DFT results

With HSEsol, we obtain for tetragonal Zr4Se3S (space group No. 107) (remark: doubtful: it includes the strain energy of another functional's geometry) an energy of mixing ΔE_mix (reference states: ZrS and ZrSe, both in space group P4/nmm) of 11.61 meV per atom.